As2 Cr1 N2 Sn1 Th2 in P4̄m2 | GGA-PBEsol | net magnetization 0.4 μ_B/atom
NdHI2 in R3m | rVV10 (remark: not the ground state) | net magnetization 0.8 μ_B/atom
ZrVNi2Ge4 in P4mm, on the lattice of ZrTiNi2Ge4 | GGA-PBEsol | net magnetization 0.1 μ_B/atom
NpRh2Si2 in I4/mmm | GGA-PBEsol | net magnetization 0.8 μ_B/atom
NiWO₄ (nickel tungstate) in P2/c, +4.5% uniaxial strain along [010], other dimensions held | GGA-PBEsol | net magnetization 0.3 μ_B/atom
Pd5 Te1 V1 in P4/mmm, -1.5% uniaxial strain along [001] | GGA-PBEsol | net magnetization 0.0 μ_B/atom
Pt2 S8 Sn1 V1 in P3m1 | r2SCAN+rVV10 | net magnetization 0.1 μ_B/atom
Co2AgCu2In in P-6m2 | PBEsol+SOC | net magnetization 0.5 μ_B/atom
Fe1 Mn1 Ni1 Pt1 in P4mm, at 6 GPa | GGA-PBEsol (remark: not the ground state) | net magnetization 1.9 μ_B/atom
Ba3 Fe3 O14 Si2 Ta1 in P321, spins 120° order | GGA-PBEsol | net magnetization 0.0 μ_B/atom
Ba2MnO3 in P-3m1, at 4 GPa | optB86b-vdW | net magnetization 0.8 μ_B/atom
Co5 Cu7 in Cmmm | BEEF-vdW | net magnetization 0.6 μ_B/atom
Fe13Ge3 in Pm-3m, +3% uniaxial strain along [111], other dimensions held | r²SCAN | net magnetization 2.0 μ_B/atom
Pu3 Sn1 in P4mm, +0.5% biaxial strain in the (100) plane | GGA-PBEsol | net magnetization 0.0 μ_B/atom
Fe2 S6 Y1 in P3̄1m | optB88-vdW+U+SOC | net magnetization 0.7 μ_B/atom
Cl1 Er1 O4 Sb2 in P4/mmm | TASK | net magnetization 0.4 μ_B/atom
Bi2 Ni1 O6 in P4₂/mnm, spins ferromagnetic | HSE | net magnetization 0.2 μ_B/atom
Rb2MgMnF6 in P4/mmm, +0.5% biaxial strain in the (001) plane | PBEsol+U (remark: not the ground state) | net magnetization 0.5 μ_B/atom
Co4 Ga3 Mn1 in Pmmm, +2.4% biaxial strain in the (100) plane, other dimensions held | GGA-PBEsol | net magnetization 0.6 μ_B/atom
Ga1 Ge1 Mn6 in P6̄m2 | DFT-LDA | net magnetization 1.8 μ_B/atom
MnFe2Co4Pt2 in P3m1 | MS0 | net magnetization 1.9 μ_B/atom
Cs1 Cu1 F6 Sc1 in P312 | r²SCAN | net magnetization 0.1 μ_B/atom
Al3 Fe4 Mn1 in P4/mmm, -1% uniaxial strain along [001] | GGA-PBEsol (remark: doubtful: the run may have ended in a false, metastable or unconverged electronic or spin state) | net magnetization 0.3 μ_B/atom
η-Mn3N2 in I4/mmm, spins alternating (100) planes | r²SCAN | net magnetization 0.0 μ_B/atom